| formula | space group | case | functional | remark | result |
|---|---|---|---|---|---|
| monoclinic Au2TeS | No. 8 | n-type carriers | r2SCAN + SOC | The undoped crystal's own electrons and holes change the coefficient by 10 μV/K or more up to 10²⁰ per cm³ at 300 K, up to 10²⁰ at 600 K and up to 10²⁰ at 900 K, and the second set's often at heavier doping and lower temperature too. Those values hang on the overlap, and on giving electrons and holes the same relaxation time. r2SCAN can close a real gap. HSE06 gives these bands no gap | Seebeck coefficient at 900 K (doping 1e+18 per cm³) -18 μV/K; Seebeck coefficient at 900 K (doping 1e+19 per cm³) -20 μV/K; Seebeck coefficient at 900 K (doping 1e+20 per cm³) -33 μV/K; Seebeck coefficient at 900 K (doping 1e+21 per cm³) -62 μV/K |
| BaHfF6 | Cmme | electrons | HSE06 + SOC | - | Seebeck coefficient at 900 K (doping 1e+18 per cm³) -794 μV/K; Seebeck coefficient at 900 K (doping 1e+19 per cm³) -596 μV/K; Seebeck coefficient at 900 K (doping 1e+20 per cm³) -399 μV/K; Seebeck coefficient at 900 K (doping 1e+21 per cm³) -214 μV/K |
| rhombohedral Bi2SrO4 | No. 166 | p-type carriers | r2SCAN + SOC | - | Seebeck coefficient at 900 K (doping 1e+18 per cm³) 789 μV/K; Seebeck coefficient at 900 K (doping 1e+19 per cm³) 591 μV/K; Seebeck coefficient at 900 K (doping 1e+20 per cm³) 393 μV/K; Seebeck coefficient at 900 K (doping 1e+21 per cm³) 195 μV/K |
| Pt2S3 | R-3m | electrons | r2SCAN + SOC | The undoped crystal's own electrons and holes change the coefficient by 10 μV/K or more up to 10²¹ per cm³ at 300 K, up to 10²¹ at 600 K and up to 10²¹ at 900 K, and the second set's often at heavier doping and lower temperature too. Those values, of which some even have their sign reversed, hang on the overlap, and on giving electrons and holes the same relaxation time. r2SCAN can close a real gap. HSE06 gives these bands no gap | Seebeck coefficient at 900 K (doping 1e+18 per cm³) 26 μV/K; Seebeck coefficient at 900 K (doping 1e+19 per cm³) 26 μV/K; Seebeck coefficient at 900 K (doping 1e+20 per cm³) 26 μV/K; Seebeck coefficient at 900 K (doping 1e+21 per cm³) 29 μV/K |
| monoclinic PtN2S2 | No. 12 | n-type carriers | r2SCAN + SOC | - | Seebeck coefficient at 900 K (doping 1e+18 per cm³) -825 μV/K; Seebeck coefficient at 900 K (doping 1e+19 per cm³) -626 μV/K; Seebeck coefficient at 900 K (doping 1e+20 per cm³) -428 μV/K; Seebeck coefficient at 900 K (doping 1e+21 per cm³) -229 μV/K |
| monoclinic Ta2ThO7 | No. 12 | p-type carriers | r2SCAN + SOC | - | Seebeck coefficient at 900 K (doping 1e+18 per cm³) 755 μV/K; Seebeck coefficient at 900 K (doping 1e+19 per cm³) 557 μV/K; Seebeck coefficient at 900 K (doping 1e+20 per cm³) 359 μV/K; Seebeck coefficient at 900 K (doping 1e+21 per cm³) 164 μV/K |
| orthorhombic Pt3Cs2S4 | No. 69 | n-type carriers | r2SCAN + SOC | - | Seebeck coefficient at 900 K (doping 1e+18 per cm³) -785 μV/K; Seebeck coefficient at 900 K (doping 1e+19 per cm³) -586 μV/K; Seebeck coefficient at 900 K (doping 1e+20 per cm³) -388 μV/K; Seebeck coefficient at 900 K (doping 1e+21 per cm³) -190 μV/K |
| rhombohedral Ba4Se3S | No. 166 | n-type carriers | r2SCAN + SOC | - | Seebeck coefficient at 900 K (doping 1e+18 per cm³) -638 μV/K; Seebeck coefficient at 900 K (doping 1e+19 per cm³) -440 μV/K; Seebeck coefficient at 900 K (doping 1e+20 per cm³) -246 μV/K; Seebeck coefficient at 900 K (doping 1e+21 per cm³) -83 μV/K |
| GeNb2O6 | Cc | electrons | HSE06 + SOC | - | Seebeck coefficient at 900 K (doping 1e+18 per cm³) -793 μV/K; Seebeck coefficient at 900 K (doping 1e+19 per cm³) -594 μV/K; Seebeck coefficient at 900 K (doping 1e+20 per cm³) -396 μV/K; Seebeck coefficient at 900 K (doping 1e+21 per cm³) -196 μV/K |
| In2AlN3 | Cmc21 | holes | HSE06 + SOC | - | Seebeck coefficient at 900 K (doping 1e+18 per cm³) 798 μV/K; Seebeck coefficient at 900 K (doping 1e+19 per cm³) 600 μV/K; Seebeck coefficient at 900 K (doping 1e+20 per cm³) 402 μV/K; Seebeck coefficient at 900 K (doping 1e+21 per cm³) 213 μV/K |
| chalcopyrite silver gallium selenide | - | n-type carriers | HSE06 + SOC | - | Seebeck coefficient at 900 K (doping 1e+18 per cm³) -374 μV/K; Seebeck coefficient at 900 K (doping 1e+19 per cm³) -189 μV/K; Seebeck coefficient at 900 K (doping 1e+20 per cm³) -65 μV/K |
| AlZrSbO6 | P42nm | holes | HSE06 + SOC | - | Seebeck coefficient at 900 K (doping 1e+18 per cm³) 703 μV/K; Seebeck coefficient at 900 K (doping 1e+19 per cm³) 504 μV/K; Seebeck coefficient at 900 K (doping 1e+20 per cm³) 308 μV/K; Seebeck coefficient at 900 K (doping 1e+21 per cm³) 131 μV/K |